Within r2SCAN+rVV10, melt-quenched amorphous 71HfO2-23.2Y2O3-5.8Al2O3 (mol%) (remark: a learned potential made the glass; this method failed its lab check; its conductivities tend to be low) is found to have a Allen-Feldman thermal conductivity at 300 K of 0.843 W/(m K) and a thermal diffusivity at 300 K of 0.341 mm²/s.
Within r2SCAN+rVV10, melt-quenched amorphous Si0.84Zr0.16O0.669N0.887 (remark: a learned potential made the glass) is found to have a density of 3.24 g/cm³.
amorphous Ge30In29Sn29Zn12 oxide was studied in r2SCAN+rVV10 (remark: a learned potential made the glass), where its electronic dielectric constant equals 3.95 and its static dielectric constant equals 12.9.
amorphous La73Hf27 oxynitride with 6% N was studied in r2SCAN+rVV10 (remark: a learned potential made the glass), where its Cahill-Pohl minimum thermal conductivity at 300 K equals 0.73 W/(m K), its Cahill-Pohl minimum thermal conductivity at high temperature equals 0.79 W/(m K), its longitudinal speed of sound equals 4.49 km/s and its transverse speed of sound equals 2.25 km/s.
Within r2SCAN+rVV10, melt-quenched amorphous Al40O60 (remark: a learned potential made the glass) is found to have an electronic dielectric constant of 2.80 and a static dielectric constant of 8.46.
Within r2SCAN+rVV10, melt-quenched amorphous 81.7ZnO-13Ga2O3-5.3In2O3 (mol%) (remark: a learned potential made the glass) is found to have a mean Born charge (Ga) of 2.80 e, a mean Born charge (In) of 3.11 e, a mean Born charge (O) of -2.03 e and a mean Born charge (Zn) of 2.09 e.
Within r2SCAN+rVV10, melt-quenched amorphous Ge29Sb20Se51 (remark: a learned potential made the glass) is found to have an electronic dielectric constant of 11.7 and a static dielectric constant of 24.8.
a-Fe67B25Co8 was studied in r²SCAN (remark: a learned potential made the glass), where its density equals 7.346 g/cm³, its mean coordination equals 12.055, its mean bond length equals 2.438 Å and its formation energy equals -0.010 eV/atom.
a-Mo74Si26 was studied in r²SCAN (remark: a learned potential made the glass), where its harmonic heat capacity (500 K) equals 0.307 J/(g K) and its harmonic heat capacity (600 K) equals 0.310 J/(g K).
Within r2SCAN+rVV10, melt-quenched amorphous 85.7GeO2-10.3Nb2O5-4Bi2O3 (mol%) (remark: a learned potential made the glass; the cells have voids; this method failed its lab check; its conductivities tend to be low) is found to have a Allen-Feldman thermal conductivity (600 K) of 0.595 W/(m K).
Within r2SCAN+rVV10, melt-quenched amorphous Ge36Se42S22 (remark: a learned potential made the glass) is found to have a harmonic heat capacity (100 K) of 0.230 J/(g K), a harmonic heat capacity (150 K) of 0.286 J/(g K), a harmonic heat capacity (200 K) of 0.318 J/(g K), a harmonic heat capacity (250 K) of 0.336 J/(g K), a harmonic heat capacity (300 K) of 0.347 J/(g K) and a harmonic heat capacity (400 K) of 0.359 J/(g K).
Within r2SCAN+rVV10, melt-quenched amorphous 36.1Nb2O5-36.7BaO-27.2SiO2 (mol%) (remark: a learned potential made the glass) is found to have a Cahill-Pohl minimum thermal conductivity at 300 K of 0.73 W/(m K), a Cahill-Pohl minimum thermal conductivity at high temperature of 0.78 W/(m K), a longitudinal speed of sound of 4.28 km/s and a transverse speed of sound of 2.23 km/s.
Within r2SCAN+rVV10, melt-quenched amorphous Sb23Se39Te38 (remark: a learned potential made the glass; this method failed its lab check; its conductivities tend to be low) is found to have a Allen-Feldman thermal conductivity at 300 K of 0.150 W/(m K) and a thermal diffusivity at 300 K of 0.123 mm²/s.
melt-quenched amorphous Si22C46N14H18 (2.382 g/cm3) was studied in r2SCAN+rVV10 (remark: a learned potential made the glass; this method failed its lab check; its conductivities tend to be low), where its Allen-Feldman thermal conductivity at 300 K equals 1.07 W/(m K) and its thermal diffusivity at 300 K equals 0.559 mm²/s.
melt-quenched amorphous Ge49Se51 was studied in r2SCAN+rVV10 (remark: a learned potential made the glass), where its density equals 4.76 g/cm³.
melt-quenched amorphous 46.4TiO2-19Al2O3-34.5ZrO2 (mol%) was studied in r²SCAN (remark: a learned potential made the glass), where its static dielectric constant equals 19.637.
a-Zr52Cu48 was studied in r²SCAN (remark: a learned potential made the glass), where its density equals 7.345 g/cm³, its mean coordination equals 12.09, its mean bond length equals 2.916 Å and its formation energy equals -0.046 eV/atom.
melt-quenched amorphous Mg0.54Si0.46O0.745N0.476 was studied in HSE (remark: a learned potential made the glass), where its computed gap with tail states equals 3.862 eV.
melt-quenched amorphous Sb38Ge23S39 was studied in r2SCAN+rVV10 (remark: a learned potential made the glass; its conductivities tend to be high), where its Cahill-Pohl minimum thermal conductivity at 300 K equals 0.37 W/(m K), its Cahill-Pohl minimum thermal conductivity at high temperature equals 0.37 W/(m K), its longitudinal speed of sound equals 2.88 km/s and its transverse speed of sound equals 1.61 km/s.
Within r2SCAN+rVV10, melt-quenched amorphous C58B42 (1.859 g/cm3) (remark: a learned potential made the glass) is found to have a harmonic heat capacity (500 K) of 1.49 J/(g K) and a harmonic heat capacity (600 K) of 1.65 J/(g K).
Within r2SCAN+rVV10, amorphous Ge31S50Se19 (remark: a learned potential made the glass; this method failed its lab check; its conductivities tend to be low) is found to have a Allen-Feldman thermal conductivity at 300 K of 0.183 W/(m K) and a thermal diffusivity at 300 K of 0.145 mm²/s.
melt-quenched amorphous Sb30Se46Te24 was studied in r2SCAN+rVV10 (remark: a learned potential made the glass), where its density equals 5.36 g/cm³.
Within r2SCAN+rVV10, melt-quenched amorphous 53.6La2O3-40HfO2-6.4Ta2O5 (mol%) (remark: a learned potential made the glass) is found to have a density of 7.22 g/cm³.
Within r2SCAN+rVV10, amorphous La60Ta40 oxide (remark: a learned potential made the glass) is found to have a harmonic heat capacity (500 K) of 0.353 J/(g K) and a harmonic heat capacity (600 K) of 0.363 J/(g K).